RPBE//rev-vdW-DF2 predicts that SiH3SiH on Si-terminated C54-TiSi2(111) (remark: the same calculation in rev-vdW-DF2 missed its lab check) has a formation energy w.r.t. SiH4(g) + H2(g) of 0.07 eV. r2SCAN gives Zn11Y3 [Immm, No. 71] (r2SCAN structure, axes a < b < c) a ballistic conductance per unit area across the (111) plane of 0.539 ×10¹⁵ S/m². scalar-relativistic r²SCAN predicts that a two-atom system of uncharged Ba and Bi in free space (lowest electronic state found, spin-unrestricted) has an expectation value of S² at a separation of 0.4 Å of 0.75, an expectation value of S² at a separation of 0.45 Å of 0.75, an expectation value of S² at a separation of 0.5 Å of 0.75, an expectation value of S² at a separation of 0.6 Å of 0.75, an expectation value of S² at a separation of 0.7 Å of 1.77 and an expectation value of S² at a separation of 0.8 Å of 0.83. rev-vdW-DF2//r²SCAN+rVV10 predicts that the reaction Mg* + 2 F* + 2 HCl(g) → Mg vacancy + MgCl2(g) + 2 HF(g) at a top Mg atom (originally bonded to 5 F) on (110) surface of MgF2 (1.58 nm² cell) (remark: r2SCAN+rVV10 missed its lab check on which materials etch) has a net reaction energy per atom removed of 5.15 eV. r²SCAN-D4//ωB97X-D3(BJ) predicts that gaseous WOBr2 (name: dibromooxotungsten) (remark: the singlet is spin-contaminated, so the true gap may differ much; a ground state's spin is unsure) has an electronic energy difference (singlet minus triplet) of 0.05 eV. transition-state theory on rev-vdW-DF2//r²SCAN+rVV10 predicts that the reaction OH* + MeSH → SMe* + H2O (MeSH = methanethiol) on amorphous Al2O3 surface bearing 7.2 OH groups per nm² (1.11 nm² cell, gas at 10 Pa) (remark: this method missed its lab check on sticking probabilities; no saddle was found; one patch of a glass that a learned potential made; the product isn't quite the equation's; the slab has a lower form) has a log10 of the net turnover frequency in s⁻¹ at 150 °C, neglecting competing reactions of -6.7, a log10 of the net turnover frequency in s⁻¹ at 250 °C, neglecting competing reactions of -5.3, a log10 of the net turnover frequency in s⁻¹ at 350 °C, neglecting competing reactions of -4.2 and a log10 of the net turnover frequency in s⁻¹ at 450 °C, neglecting competing reactions of -3.5. HSE06 on r²SCAN geometries gives a Zn atom (bonded to 4 O; 2.74 Å from the defect) at interstitial H (charge -1; as H on metal; nearest metals In at 1.8 Å, Zn at 2.3 Å, Zn at 2.7 Å, Zn at 2.9 Å and Zn at 3.0 Å) in amorphous In-Zn-O with In:Zn = 1:1 (remark: such values missed their lab check; a learned potential made the glass; usually not the lowest form at this charge; includes a lasting rearrangement of the glass) a ⁶⁷Zn quadrupole coupling constant (C_Q) of 14.0 MHz. unimolecular rate theory on PBE0-D3(BJ) predicts that gaseous Al(acac)Cl2 (10 Pa in 100 Pa of N2, acac: acetylacetonate) (remark: the same calculation in ωB97M-V missed its lab check on main-group rates; faster routes may be missing) has an upper bound on the total one-step unimolecular decomposition rate constant, as log10(k/s⁻¹), at 100 °C of -29.7, an upper bound on the total one-step unimolecular decomposition rate constant, as log10(k/s⁻¹), at 200 °C of -18.9, an upper bound on the total one-step unimolecular decomposition rate constant, as log10(k/s⁻¹), at 300 °C of -12.0, an upper bound on the total one-step unimolecular decomposition rate constant, as log10(k/s⁻¹), at 400 °C of -7.9 and a temperature where the upper bound to the summed rate of one-step unimolecular decomposition pathways equals 0.01 s⁻¹ of 640 °C.